Q: What does r²SCAN give for half-Heusler InLiSn?
A: The plasmonic quality −ε1/ε2 at 250 nm is 1.49, the reflectance at 250 nm is 69 %, the transmittance of daylight through a film 10 nm thick is 20 % and the contrast of the reflectance between polarisations at 250 nm is 0 points.

Q: What does r²SCAN give for orthorhombic TiPdGe (titanium palladium germanide) (Pnma)?
A: The plasmonic quality −ε1/ε2 at 250 nm is 0.14, the reflectance at 250 nm is 43 %, the transmittance of daylight through a film 10 nm thick is 21 % and the contrast of the reflectance between polarisations at 250 nm is 3 points.

Q: What does r²SCAN give for hexagonal LiAlSn intermetallic (P63mc)?
A: The plasmonic quality −ε1/ε2 at 250 nm is 1.70, the reflectance at 250 nm is 73 %, the transmittance of daylight through a film 10 nm thick is 9 % and the contrast of the reflectance between polarisations at 250 nm is 3 points.